Simulation summary

## Fe5Nb(PO4)6 [P1]
r²SCAN+U results
electrons per atom (filled shells, O 2p): 5.1
band centre from the valence band top (filled shells, O 2p): -4.20 eV

## FrYPo2 [P63/mmc]
r²SCAN+rVV10 results
distance to the next valence band: 0.00 eV

## YPt2Sn [P63/mmc]
r2SCAN meta-GGA results
electrons per atom (filled shells, Sn 5p): 2.8
band centre from the Fermi level (filled shells, Sn 5p): -3.63 eV

## Cu3SnS4 [P-43m]
r2SCAN meta-GGA results
reflectance (450 nm): 21 %
reflectance (550 nm): 20 %
reflectance (633 nm): 18 %
reflectance (650 nm): 18 %

## BaTm2NiO5 [Immm]
r²SCAN+U results
mean Bader charge (Ba): 1.54 e
mean Bader charge (Tm): 2.15 e
mean Bader charge (Ni): 1.25 e
mean Bader charge (O): -1.42 e

## K3Co2PaO6 [C2/m]
r²SCAN+U results
electron density of states mass: 5.2 m_e
effective density of conduction states at 300 K: 3e+20 per cm³
distance to the next conduction band of its spin: 0.05 eV
distance to the conduction bottom of the other spin: 0.13 eV
hole mass: 4.3 m_e
hole density of states mass: 3.9 m_e

## Cs2MoI4Cl2 [P-1]
HSE06 hybrid DFT results
calculated least direct gap: 0.42 eV

## Ag3FeF7 [Cm]
r²SCAN+U shifted to the HSE06 gap results
refractive index at 589 nm (along b): 0.59
refractive index at 589 nm (at 4° from c): 1.57
refractive index at 589 nm (nearly perpendicular to the bc plane): 1.80

## ScIr3Ge7 [R-3c]
r2SCAN meta-GGA results
states at the Fermi level: 0.080 per eV per atom

## Hf2Ni2Cu [P4/mbm]
r2SCAN meta-GGA results
states at the Fermi level: 0.63 per eV per atom

## KLiNpF6 [P-31c]
r²SCAN shifted to the HSE06 gap results
refractive index at 589 nm (across c): 1.45
refractive index at 589 nm (along c): 1.43

## ZrRhGa [P-62m]
r2SCAN meta-GGA results
quadrupole coupling size (Ga): 15.3 MHz
highest NQR line (Ga): 7.72 MHz

## CuInBi [F-43m]
r2SCAN meta-GGA results
band centre from the Fermi level (filled shells, Bi 6s): -11.07 eV
electrons per atom (filled shells, Bi 6p): 3.3
band centre from the Fermi level (filled shells, Bi 6p): -3.42 eV

## α-CaCr2O4
r²SCAN+U shifted to the HSE06 gap results
onset of direct absorption at 1 per μm: 4.81 eV
calculated onset above band gap: 0.09 eV
onset of direct absorption at 10 per μm: 5.13 eV
direct absorption at 589 nm: 0.00 per μm
efficiency of an ideal solar cell 0.5 μm thick by direct absorption: 0.0 %

## CoGaCr2O6 [R3]
r²SCAN+U results
bulk over shear modulus: 1.93
longitudinal sound speed: 8.15 km/s
transverse sound speed: 4.51 km/s
mean sound speed: 5.03 km/s
Debye temperature: 708 K
minimum lattice thermal conductivity: 2.1 W/(m K)

## Hg2PaCl5 [I4/mmm]
r²SCAN+rVV10 results
permittivity at 633 nm (ε1): 1.7
permittivity at 633 nm (ε2): 0.16